Calculated properties

Q: What does rev-vdW-DF2 give for a neutral C vacancy in Zr<sub>3</sub>C<sub>2</sub> [R-3m] (35-atom cell)?
A: The DOS within ~0.4 eV of E<sub>F</sub> is 0.606 states/eV per atom.

Q: What does HSE12s give for a Sn dopant on a Ge site in Sc<sub>3</sub>ZnAl<sub>3</sub>Ge<sub>2</sub> [P31m] (1 in 6)?
A: The DOS within ~0.4 eV of E<sub>F</sub> is 0.372 states/eV per atom.

Task: estimate the DFT-r2SCAN result for an Ag dopant on an Au site in Au<sub>2</sub>In<sub>3</sub> [P-3m1] (16.7% Ag).
Answer: DOS within ~0.4 eV of E<sub>F</sub> 0.341 states/eV per atom

Q: What does DFT-PBEsol give for a neutral Ta-on-Sr antisite (site 1 of 2) in Sr3TaTi2O9 [P-3m1] (45-atom cell)?
A: The DOS within ~0.4 eV of E<sub>F</sub> is 0.256 states/eV per atom.

Task: estimate the optPBE-vdW result for NiAs-type aluminium arsenide.
Answer: DOS within ~0.4 eV of E<sub>F</sub> 0.237 states/eV per atom

Task: estimate the DFT-r2SCAN result for Fe11Si5 [Pm-3m].
Answer: DOS within ~0.4 eV of E<sub>F</sub> 0.721 states/eV per atom, electron spin polarization in an energy window around E<sub>F</sub> -10.19 % and maximum site-projected spin moment 2.828 μB

Task: estimate the optB88-vdW result for a Bi dopant on a Mo site in WMoS<sub>2</sub>Te<sub>2</sub> [P2<sub>1</sub>/m] (1 in 4).
Answer: DOS within ~0.4 eV of E<sub>F</sub> 0.380 states/eV per atom

Q: What does v2-sregTM give for V2Al3 [C2/m]?
A: The DOS within ~0.4 eV of E<sub>F</sub> is 0.456 states/eV per atom.

Task: estimate the r2SCAN+rVV10 result for ZrNiSi [Pnma] (remark: doubtful: the average over energy may be far from the value at the Fermi level itself, and can even change the other way).
Answer: DOS within ~0.4 eV of E<sub>F</sub> 0.426 states/eV per atom

Q: What does rVV10 give for a Zn dopant on an In site (site 1 of 2) in In<sub>3</sub>Te<sub>4</sub> [R-3m] (1 in 12) (remark: doubtful)?
A: The DOS within ~0.4 eV of E<sub>F</sub> is 0.345 states/eV per atom.

Q: What does HISS give for an Ag dopant on an In site in Ca<sub>5</sub>In [P4/mmm] (1 in 4)?
A: The DOS within ~0.4 eV of E<sub>F</sub> is 0.710 states/eV per atom.

Q: What does DFT-r2SCAN give for Sr<sub>2</sub>AgGa [Amm2]?
A: The DOS within ~0.4 eV of E<sub>F</sub> is 0.746 states/eV per atom.

Q: What does DFT-PBEsol give for Ba<sub>4</sub>CaAl<sub>5</sub>Sn [P-6m2]?
A: The DOS within ~0.4 eV of E<sub>F</sub> is 0.416 states/eV per atom.

Q: What does DFT-r2SCAN give for neutral B at an interstitial site in TaMo<sub>2</sub>RuGe<sub>8</sub> [Pm] (24-atom cell)?
A: The DOS within ~0.4 eV of E<sub>F</sub> is 0.276 states/eV per atom.

Q: What does HISS give for a neutral O interstitial in Mg3Y3PdCuAl [P3] (27-atom cell)?
A: The DOS within ~0.4 eV of E<sub>F</sub> is 0.524 states/eV per atom.

Task: estimate the DFT-r2SCAN result for Au<sub>4</sub>InSb [P2/c].
Answer: DOS within ~0.4 eV of E<sub>F</sub> 0.343 states/eV per atom

Task: estimate the BEEF-vdW result for a neutral Nb vacancy in NbNi<sub>4</sub>Al<sub>5</sub> [P4/mmm] (40-atom cell).
Answer: DOS within ~0.4 eV of E<sub>F</sub> 0.431 states/eV per atom

Q: What does DFT-r2SCAN give for a Ru dopant on an Ir site in NiAs-type IrSb (1 in 24)?
A: The DOS within ~0.4 eV of E<sub>F</sub> is 0.463 states/eV per atom.

Q: What does SOGGA give for TaV<sub>2</sub>Ni [Ama2]?
A: The DOS within ~0.4 eV of E<sub>F</sub> is 1.254 states/eV per atom and the Ta<sub>3</sub>Ni–V<sub>3</sub>Ni mixing energy (Pm-3n endmembers as reference) is 31.49 meV/atom.

Task: estimate the DFT-PBEsol result for a Zr dopant on a Hf site in Mg<sub>3</sub>Hf<sub>2</sub> [R-3m] (1 in 14).
Answer: DOS within ~0.4 eV of E<sub>F</sub> 0.660 states/eV per atom

Q: What does DFT-HSE06 give for a neutral Nb vacancy in Ta<sub>2</sub>NbAl<sub>9</sub> [I4/mmm] (48-atom cell)?
A: The DOS within ~0.4 eV of E<sub>F</sub> is 0.149 states/eV per atom.

Q: What does DFT-r2SCAN give for Zn<sub>2</sub>PSb<sub>3</sub> [Cmc2<sub>1</sub>]?
A: The DOS within ~0.4 eV of E<sub>F</sub> is 0.167 states/eV per atom.

Q: What does BEEF-vdW give for a neutral O interstitial in CaZn4Ge3 [P4/mmm] (32-atom cell) (remark: doubtful)?
A: The DOS within ~0.4 eV of E<sub>F</sub> is 0.201 states/eV per atom.

Task: estimate the DFT-r2SCAN result for Ga substituting for Fe (site 3 of 5) in Fe5Co3Pt8 [Pm] (1 in 10).
Answer: DOS within ~0.4 eV of E<sub>F</sub> 0.505 states/eV per atom, electron spin polarization in an energy window around E<sub>F</sub> -46.35 %, total magnetic moment per cell 47.2 μB and maximum site-projected spin moment 3.389 μB